r²SCAN run on FeGa₂Se₄ (space group I-42m, #121) finished: maximum local spin moment = 3.263 μB
PBE run on Ba₂CuFe₂P₄ (space group Ibam, #72) finished: maximum local spin moment = 1.460 μB
r²SCAN run on CaFeO₁₀V₃ (space group P-1, #2) finished: maximum local spin moment = 3.980 μB
PBEsol run on MnNb₂O₆ (space group P4₂/mnm, #136), +1.6% [110] uniaxial strain, lateral dimensions fixed finished: maximum local spin moment = 3.871 μB, energy relative to the unstrained structure = 2.973 meV atom⁻¹, uniaxial tensile stress (negative in compression) = 5.286 GPa
r²SCAN run on CaNiO₆Si₂ clinopyroxene, under uniaxial strain of -1% in the [001] direction finished: maximum local spin moment = 1.712 μB
PBE run on CoO (space group I-4m2), +1.2% shear strain between [110] and [001] finished: maximum local spin moment = 2.139 μB, energy relative to the unstrained structure = 0.217 meV atom⁻¹, shear stress component = 0.572 GPa; vs experiment: unstrained CoO (rock salt, Fm-3m): ordered moment 3.8 μB (for Co)
PBE+U run on Ca₆Fe₃MnO₁₂ (space group C2, #5) finished: maximum local spin moment = 4.230 μB
revTPSS run on Sr2IrNiO6 (space group I4/m) finished: maximum local spin moment = 1.701 μB
PBEsol run on MoN₂V (space group P4/mmm, #123) (remark: doubtful) finished: maximum local spin moment = 0.271 μB
PBE run on CaMn₂Ni (space group C2/m, #12) finished: maximum local spin moment = 3.230 μB
PBE run on Al₄Co₃Zn₆ (space group P6₃/mmc, #194) finished: maximum local spin moment = 0.000 μB
PBE run on C₂FeMnO₆ (space group R-3, #148), biaxial ε_∥ = -1.5%, (0001) plane finished: maximum local spin moment = 4.168 μB, energy relative to the unstrained structure = 3.369 meV atom⁻¹, average in-plane stress (tensile positive) = -3.407 GPa